Crystal	Case	Functional	Remark	Result
Si–N bond scission by NH4⁺/HF2⁻ in water for the Si(NHSiH3)2(OH)-NHSiH3 cluster model of silicon nitride	associative mechanism, 3 additional explicit waters, preformed etchant complex at 1 mol/L	PBE0-D3(BJ)/SMD//B3LYP-D4	this method missed its lab check; the change with temperature is unreliable; ωB97M-V's Si-N barriers are far below those from measured etch rates	log10(k_Eyring/s⁻¹) per bond at 80 °C with 1 mol/L pre-associated etchant 2.4
aqueous cleavage of the Si-O bond of Si(OH)F2-OSiH3 (a cluster model of SiO2) by water (helped by NH4⁺)	explicit solvation by 3 further H2O, 1 mol dm⁻³ etchant, by an associative mechanism	LC-ωPBE-D3(BJ)/SMD//B3LYP-D4	this method missed its lab check; the change with temperature is unreliable	log10 of the per-bond transition state theory rate in s⁻¹ at 80 °C in 1 M etchant 3.7
aqueous reaction of OH⁻ with the borosilicate glass model cluster Si(OH)3-OB(OH)3⁻ to break the Si-O bond	explicit solvation by 3 further H2O, 1 mol dm⁻³ etchant, by an associative mechanism	PBE0-D3(BJ)/SMD//B3LYP-D4	this method missed its lab check; the change with temperature is unreliable; continuum solvation is poor at so high a charge	log10 of the per-bond transition state theory rate in s⁻¹ at 80 °C in 1 M etchant 1.3
Si(NH2)3-NHSiF3 + H2O reaction in aqueous solution (Si–N cleavage, silicon nitride cluster model)	microsolvated by 3 additional waters, in pure water, associative channel	LC-ωPBE-D3(BJ)/SMD//B3LYP-D4	this method missed its lab check; the change with temperature is unreliable; probably overstates the barrier, as another protonated group would leave first; ωB97M-V's Si-N barriers are far below those from measured etch rates	log10(k_Eyring/s⁻¹) per bond at 80 °C in pure water -2.2; log10(k_Eyring/s⁻¹) per bond at 160 °C in pure water 0.4
cleavage of the Ge–H bond in the SiGe cluster model GeH(SiH3)2–H by HF in aqueous solution	microsolvated by 3 additional H2O, c(etchant) = 1 mol/L, direct path without an adduct	r2SCAN-D4/SMD//B3LYP-D4	this method missed its lab check; the change with temperature is unreliable; ωB97M-V's barriers for Ge and SiGe are far above those from measured etch rates	log10 of the per-bond transition state theory rate in s⁻¹ at 80 °C in 1 M etchant -7.9
Si(NH2)3-N(SiH3)2 + H2O reaction in aqueous solution (Si–N cleavage, silicon nitride cluster model)	microsolvated by 3 additional waters, in pure water, associative channel	DLPNO-CCSD(T)/CBS//B3LYP-D4 plus ωB97M-V/SMD solvation	this method missed its lab check; the change with temperature is unreliable; probably overstates the barrier, as another protonated group would leave first; ωB97M-V's Si-N barriers are far below those from measured etch rates	log10(k_Eyring/s⁻¹) per bond at 80 °C in pure water -2.2; log10(k_Eyring/s⁻¹) per bond at 160 °C in pure water -1.0
H2PO4⁻-induced splitting of WO2(OH)-OWO2OH (WO3 model cluster) at its W–O bond under aqueous conditions	3 additional explicit water molecules, 1 M etchant, pathway in which the metal first binds the incoming group	r2SCAN-D4/SMD//B3LYP-D4	this method missed its lab check; the change with temperature is unreliable; the metal has fewer neighbors than in many solids, so may react far more easily than its film; the metal may hold too few waters; ωB97M-V's barriers on metals are below measured ones; forms with a further bridge, which can be much lower, were left out	log10 of the per-bond transition state theory rate in s⁻¹ at 80 °C in 1 M etchant 6.6; log10 of the per-bond transition state theory rate in s⁻¹ at 160 °C in 1 M etchant 7.8
Si-O bond cleavage in Si(OH)3-OH by HF in aqueous solution	no further explicit waters, etchant at 1 mol/L, associative path	r2SCAN-D4/SMD//B3LYP-D4	this method missed its lab check; the change with temperature is unreliable	log10 of the per-bond transition state theory rate in s⁻¹ at 80 °C in 1 M etchant -1.2
the aqueous cleavage of the In-O bond of In(OH)2(H2O)-OZn(OH)(H2O)2 (a cluster model of an oxide of In, Ga, Zn or Sn, such as IGZO or ITO) by H3PO4	3 further explicit waters, etchant at 1 mol/L, a path on which the metal first binds the new group	ωB97M-V/C-PCM//B3LYP-D4	this method missed its lab check; the change with temperature is unreliable; the metal has fewer neighbors than in many solids, so may react far more easily than its film; the metal may hold too few waters; ωB97M-V's barriers on metals are below measured ones; forms with a further bridge, which can be much lower, were left out	log10 of the per-bond transition state theory rate in s⁻¹ at 80 °C in 1 M etchant 7.1; log10 of the per-bond transition state theory rate in s⁻¹ at 160 °C in 1 M etchant 8.2
the aqueous cleavage of the Si-F bond of Si(OSiH3)3-F (a cluster model of fluorinated SiO2) by OH⁻	3 further explicit waters, etchant at 1 mol/L, associative path	DLPNO-CCSD(T)/CBS//B3LYP-D4 plus ωB97M-V/SMD solvation	this method missed its lab check; the change with temperature is unreliable; rough, as its top isn't a saddle	log10 of the per-bond transition state theory rate in s⁻¹ at 80 °C in 1 M etchant 3.9
aqueous GeCl2(OH)-OGeH3 + HF + H3O⁺ reaction (Ge–O cleavage, GeO2 cluster model)	associative mechanism, 3 additional explicit waters, preformed etchant complex at 1 mol/L	ωB97M-V/C-PCM//B3LYP-D4	this method missed its lab check; the change with temperature is unreliable	log10(k_Eyring/s⁻¹) per bond at 80 °C with 1 mol/L pre-associated etchant 2.1
the aqueous cleavage of the Si-Si bond of Si(SiH3)2(OH)-SiH3 (a cluster model of silicon) by water	1 further explicit water, in pure water, direct path with no adduct	DLPNO-CCSD(T)/CBS//B3LYP-D4 plus ωB97M-V/SMD solvation	this method missed its lab check; the change with temperature is unreliable	log10(k_Eyring/s⁻¹) per bond at 80 °C in pure water -9.9; log10(k_Eyring/s⁻¹) per bond at 160 °C in pure water -7.0
acid hydrolysis of the Si–N bond in the silicon nitride cluster model Si(NH2)F2-NH2 by H3O⁺ in aqueous solution	explicit solvation by 3 further H2O, 1 mol dm⁻³ etchant, by an associative mechanism	r2SCAN-D4/SMD//B3LYP-D4	this method missed its lab check; the change with temperature is unreliable; another path, with a much lower barrier, may be taken instead; ωB97M-V's Si-N barriers are far below those from measured etch rates	log10 of the per-bond transition state theory rate in s⁻¹ at 80 °C in 1 M etchant 4.5; log10 of the per-bond transition state theory rate in s⁻¹ at 160 °C in 1 M etchant 6.2
Ge–O bond cleavage in Ge(OH)3-OGe(OH)3 (a cluster model of GeO2) by F⁻ in aqueous solution	explicit solvation by 3 further H2O, 1 mol dm⁻³ etchant, by an associative mechanism	LC-ωPBE-D3(BJ)/SMD//B3LYP-D4	this method missed its lab check; the change with temperature is unreliable	log10 of the per-bond transition state theory rate in s⁻¹ at 80 °C in 1 M etchant 1.6
Si–N bond-breaking reaction between HF2⁻ and a cluster mimicking silicon nitride (Si(NHSiH3)2(NH2)-NHSiH3) under aqueous conditions	explicit solvation by 3 further H2O, 1 mol dm⁻³ etchant, by an associative mechanism	r2SCAN-D4/SMD//B3LYP-D4	this method missed its lab check; the change with temperature is unreliable; probably overstates the barrier, as another protonated group would leave first; ωB97M-V's Si-N barriers are far below those from measured etch rates	log10 of the per-bond transition state theory rate in s⁻¹ at 80 °C in 1 M etchant 2.3
aqueous Si(NHSiH3)2(OH)-OSiH3 + H3PO4 reaction (Si–O cleavage, silicon oxynitride cluster model)	explicit solvation by 3 further H2O, 1 mol dm⁻³ etchant, by an associative mechanism	r2SCAN-D4/SMD//B3LYP-D4	this method missed its lab check; the change with temperature is unreliable	log10 of the per-bond transition state theory rate in s⁻¹ at 80 °C in 1 M etchant 2.4; log10 of the per-bond transition state theory rate in s⁻¹ at 160 °C in 1 M etchant 2.0
Si–O bond rupture in the Si(NH2)2(OH)-OSiH3 cluster model of silicon oxynitride on acid hydrolysis by H3O⁺ in aqueous medium	explicit solvation by 3 further H2O, 1 mol dm⁻³ etchant, by an associative mechanism	DLPNO-CCSD(T)/CBS//B3LYP-D4 plus ωB97M-V/SMD solvation	this method missed its lab check; the change with temperature is unreliable; probably overstates the barrier, as another protonated group would leave first	log10 of the per-bond transition state theory rate in s⁻¹ at 80 °C in 1 M etchant 2.6; log10 of the per-bond transition state theory rate in s⁻¹ at 160 °C in 1 M etchant 4.2
Si-Ge bond breaking by HF(aq) in SiGe modeled as a SiH(GeH3)(OH)-GeH3 cluster	explicit solvation by 3 further H2O, 1 mol dm⁻³ etchant, by an associative mechanism	r2SCAN-D4/SMD//B3LYP-D4	this method missed its lab check; the change with temperature is unreliable; ωB97M-V's barriers for Ge and SiGe are far above those from measured etch rates	log10 of the per-bond transition state theory rate in s⁻¹ at 80 °C in 1 M etchant 1.6
the aqueous oxidation of the Si-Ge bond of SiH(GeH3)(SiH3)-GeH3 (a cluster model of SiGe) by peracetic acid	3 further explicit waters, etchant at 1 mol/L, one-step oxidation	PBE0-D3(BJ)/SMD//B3LYP-D4	this method missed its lab check; the change with temperature is unreliable; ωB97M-V's barriers for Ge and SiGe are far above those from measured etch rates	log10 of the per-bond transition state theory rate in s⁻¹ at 80 °C in 1 M etchant -4.6
H3PO4 attack on cyclic Si(OH)2O(SiH2O) (a molecular model of strained SiO2) in aqueous solution with cleavage of the Si–O bond at Si(OH)2-O	explicit solvation by 3 further H2O, 1 mol dm⁻³ etchant, by an associative mechanism	PBE0-D3(BJ)/SMD//B3LYP-D4	this method missed its lab check; the change with temperature is unreliable	log10 of the per-bond transition state theory rate in s⁻¹ at 80 °C in 1 M etchant 8.0; log10 of the per-bond transition state theory rate in s⁻¹ at 160 °C in 1 M etchant 7.0
the aqueous cleavage of the Si-O bond of Si(OPO(OH)2)(OSiH3)2-OSiH3 (a cluster model of SiO2) by F⁻	3 further explicit waters, etchant at 1 mol/L, associative path	PBE0-D3(BJ)/SMD//B3LYP-D4	this method missed its lab check; the change with temperature is unreliable	log10 of the per-bond transition state theory rate in s⁻¹ at 80 °C in 1 M etchant 8.2
bond-breaking attack of HF with HOAc on the Si–Si bond of the Si model cluster Si(OH)3-SiH3 in water	associative mechanism, 3 additional explicit waters, preformed etchant complex at 1 mol/L	LC-ωPBE-D3(BJ)/SMD//B3LYP-D4	this method missed its lab check; the change with temperature is unreliable	log10(k_Eyring/s⁻¹) per bond at 80 °C with 1 mol/L pre-associated etchant -1.6
the aqueous cleavage of the Ga-As bond of Ga(OH)2(H2O)-AsH2 (a cluster model of GaAs) by OH⁻	no further explicit waters, etchant at 1 mol/L, hydrolysis	r2SCAN-D4/SMD//B3LYP-D4	this method missed its lab check; the change with temperature is unreliable; the metal has fewer neighbors than in many solids, so may react far more easily than its film; the metal may hold too few waters; with so few waters the separated reactants lie too high, so the etchant seems too reactive; ωB97M-V's barriers on metals are below measured ones	log10 of the per-bond transition state theory rate in s⁻¹ at 80 °C in 1 M etchant -0.4
aqueous cleavage of the Si-H bond of Si(OSiH3)3-H (a cluster model of silicon's native oxide) by water	microsolvated by 3 additional waters, in pure water, associative channel	PBE0-D3(BJ)/SMD//B3LYP-D4	this method missed its lab check; the change with temperature is unreliable	log10(k_Eyring/s⁻¹) per bond at 80 °C in pure water -3.9; log10(k_Eyring/s⁻¹) per bond at 160 °C in pure water -2.5